Calculated properties

Ti2VN3 in I4/mmm by DFT-r2SCAN => magnetic moment 0.00 μB per atom
CaNi3In2 in P6/mmm by DFT-r2SCAN => magnetic moment 0.00 μB per atom
VIrBe2 in F-43m by DFT-r2SCAN => magnetic moment 0.00 μB per atom
Ti3Ru in Fm-3m by DFT-PBEsol => magnetic moment 0.00 μB per atom